{"compound": "tetragonal AgGaSiTe4", "space_group": "I-4", "method": "HSE06", "theoretical least direct gap [eV]": 0.90}
{"compound": "orthorhombic ScSeI", "space_group": "Pmmn", "method": "HSE06", "theoretical least direct gap [eV]": 2.21}
{"compound": "rhombohedral BaPbBiTaO6", "space_group": "R3", "method": "HSE06", "theoretical least direct gap [eV]": 3.60}
{"compound": "tetragonal Ba2Zn2As2O", "space_group": "P-4m2", "method": "r2SCAN", "theoretical least direct gap [eV]": 0.45}
{"compound": "triclinic NbSeS3", "space_group": "P1", "method": "HSE06", "theoretical least direct gap [eV]": 1.40}
{"compound": "orthorhombic AlOBr", "space_group": "Pca21", "method": "HSE06", "theoretical least direct gap [eV]": 4.38}
{"compound": "rhombohedral PbZrO3", "space_group": "R-3", "method": "HSE06", "theoretical least direct gap [eV]": 4.76}
{"compound": "orthorhombic Rb6Zn2Te7", "space_group": "Cmmm", "method": "r2SCAN+rVV10", "theoretical least direct gap [eV]": 1.46}